DFT results

amorphous In-Zn oxide (In:Zn = 1:1), In atom (bonded to 5 O at 2.05 to 2.25 Å), defect-free, quenched sample 2 / r²SCAN (remark: such values missed their lab check, which had only other elements; a learned potential made the glass) / quadrupole coupling C_Q of ¹¹⁵In 81 MHz / field-gradient asymmetry η 0.50
a-InGaO (In:Ga = 3:1), In atom (bonded to 5 O at 2.10 to 2.28 Å), defect-free, melt-quenched sample 2 / LAK on r2SCAN geometries (remark: such values missed their lab check, which had only other elements; a learned potential made the glass) / quadrupole coupling C_Q of ¹¹⁵In 265 MHz